non-crystalline In–Ga–Zn oxide with [In]:[Ga]:[Zn] = 10:1:1, In atom (bonded to 5 O; 3.05 Å from the defect) at an O vacancy holding two H (charge 0; as two H on metals; the missing O was bonded to 3 In and 1 Ga; nearest metals Ga at 1.8 Å, In at 2.3 Å, In at 2.4 Å, In at 2.5 Å and In at 3.6 Å) by r²SCAN (remark: not checked against measurements; a learned potential made the glass; includes a lasting rearrangement of the glass; with the core hole its sign may differ) -> ΔEB(In 1s, initial state) with respect to the pristine-film In average -0.08 eV, initial-state contribution to the In 1s binding energy shift, referenced to the same atom with no defect present 0.09 eV